DFT results

When AlB2Na3O6 (space group P-3m1, #164) is calculated with r2SCAN, the shortest B–O bond length is 1.37 Å, the shortest Al–O bond length is 1.92 Å and the shortest Na–O bond length is 2.31 Å.
We ran r2SCAN on Al3Pd2Sm (space group P6/mmm, #191) and found that its shortest Pd–Al bond length is 2.62 Å and its shortest Sm–Pd bond length is 3.12 Å.
We ran r2SCAN+U on MnO7P2V (space group C2, #5) and found that its shortest P–O bond length is 1.51 Å, its shortest V–O bond length is 2.12 Å and its shortest Mn–O bond length is 2.15 Å.
When LaLi2PuSe4 (space group P2/m, #10) is calculated with r2SCAN+rVV10, the shortest Li–Se bond length is 2.85 Å, the shortest Pu–Se bond length is 2.93 Å and the shortest La–Se bond length is 2.98 Å.
When Bi2CmTiNbO9 (space group P2_1, #4) is calculated with r2SCAN, the shortest Ti–O bond length is 1.79 Å, the shortest Nb–O bond length is 1.85 Å, the shortest Bi–O bond length is 2.18 Å and the dNN(Cm–O) is 2.34 Å.
When AuMg3Zn (space group Imma, #74) is calculated with r2SCAN, the shortest Mg–Au bond length is 2.72 Å and the shortest Mg–Zn bond length is 2.75 Å.
When C12H12O2 (space group P2_1/c, #14) is calculated with r2SCAN+rVV10, the shortest C–H bond length is 1.08 Å, the shortest C–O bond length is 1.35 Å and the nearest-neighbour C–C distance is 1.37 Å.
When FeMn3 (space group Pmmm, #47) is calculated with r2SCAN, the shortest Mn–Fe bond length is 2.57 Å and the nearest-neighbour Mn–Mn distance is 2.61 Å.
We ran r2SCAN+rVV10 on AmFrTe3Zn (space group Cmcm, #63) and found that its shortest Zn–Te bond length is 2.64 Å, its shortest Am–Te bond length is 3.12 Å and its shortest Fr–Te bond length is 3.86 Å.
We ran r2SCAN+rVV10 on C13H11CdNO7 (space group P-1) and found that its shortest H–O bond length is 0.98 Å, its shortest H–C bond length is 1.08 Å, its shortest C–O bond length is 1.25 Å, its nearest-neighbour C–C distance is 1.36 Å, its shortest N–C bond length is 1.36 Å and its shortest Cd–O bond length is 2.23 Å.
We ran r2SCAN+rVV10 on RbGaSbH (space group P3m1) and found that its shortest Ga–H bond length is 1.62 Å, its shortest Ga–Sb bond length is 2.68 Å and its shortest Rb–H bond length is 2.70 Å.
When WNi6Zn (space group P4/mmm) is calculated with r2SCAN, the nearest-neighbour Ni–Ni distance is 2.50 Å, the shortest W–Ni bond length is 2.50 Å and the shortest Ni–Zn bond length is 2.52 Å.